orthorhombic AcCoPb₂ (space group Cmcm, #63), element: Co; r2SCAN, with a core hole; average Co 2p3/2 binding energy (core-hole method): 777.29 eV; site-to-site spread in Co 2p3/2 binding energy (max − min): 0.00 eV